First-principles data

CsRbO (R3m) by LDA (remark: doubtful) -> mean clamped-ion dielectric constant 4.644, orientationally averaged refractive index in the long-wavelength limit 2.155
CsRbMg₂P₂ (P4mm) by TPSS -> electron effective mass 0.28 m₀